Simulation summary

Q: What does HSE06 give for an As vacancy near the interface of Al2O3 on In0.5Ga0.5As(110) (0.6 Å into the In0.5Ga0.5As from interface 1, the upper (110) face of In0.5Ga0.5As against Al2O3, at a site bonded to 1 Al + 2 Ga + 1 In) (remark: one site in one model; one charge is only metastable; this method missed its lab check)?
A: The Franck–Condon (vertical) charge transition level, +3 → +2, above the In$_{0.5}$Ga$_{0.5}$As valence band edge is 0.61 eV, the relaxation energy after the vertical transition from charge +3 to +2 is 0.67 eV and the configuration coordinate displacement ΔQ for the +3/+2 transition is 9.5 amu^½ Å.

Q: What does HSE06 give for an As-vacancy defect near the interface of pseudomorphically strained In$_{0.5}$Al$_{0.5}$As on In$_{0.5}$Ga$_{0.5}$As(001) (depth in In$_{0.5}$Al$_{0.5}$As = 8.1 Å relative to interface 2, first-shell neighbours 2×Al, 2×In) (remark: one site in one model; one charge is only metastable; includes a wider rearrangement of the stack; this method missed its lab check; includes rebonding)?
A: The Franck–Condon (vertical) charge transition level, -2 → -1, above the In$_{0.5}$Ga$_{0.5}$As valence band edge is 0.72 eV, the relaxation energy after the vertical transition from charge -2 to -1 is 0.58 eV and the configuration coordinate displacement ΔQ for the -1/-2 transition is 13.6 amu^½ Å.

Task: estimate the HSE06 result for gallium vacancy near the heterointerface of pseudomorphic In$_{0.5}$Ga$_{0.5}$As grown on InP(001) (interface 1, 2.3 Å into In$_{0.5}$Ga$_{0.5}$As, 4×As coordination) (remark: one site in one model; a metastable level; the defect moves or rebonds away from this site; this method missed its lab check).
Answer: Franck–Condon (vertical) charge transition level, +3 → +2, above the In$_{0.5}$Ga$_{0.5}$As valence band edge 0.71 eV, relaxation energy after the vertical transition from charge +3 to +2 0.54 eV and configuration coordinate displacement ΔQ for the +3/+2 transition 12.0 amu^½ Å